r2SCAN predicts that Sc₄AuS₂ [Cmcm] has a reflectance (450 nm) of 38 %, a reflectance (550 nm) of 43 %, a reflectance (633 nm) of 47 % and a reflectance (650 nm) of 49 %.
r2SCAN gives Ti8FeAg3 [P4/mmm] an interband ε2 (3 eV) of 15 and an interband ε2 (5 eV) of 6.8.
r2SCAN gives Ga₅P₃Te₂S [Pmm2] an electron density of states mass of 0.21 m_e, an effective density of conduction states at 300 K of 2.5e+18 per cm³, a distance to the next conduction band of 0.93 eV, a hole mass of 0.52 m_e, a hole density of states mass of 1.2 m_e and an effective density of valence states at 300 K of 3.3e+19 per cm³.
r2SCAN predicts that Y2Zn2Al [Cmmm] has a field gradient Vzz (Al) of 1.71 ×10²¹ V/m², a field gradient's asymmetry (Al) of 0.31, a quadrupole coupling size (Al) of 6.06 MHz and a highest NQR line (Al) of 1.78 MHz.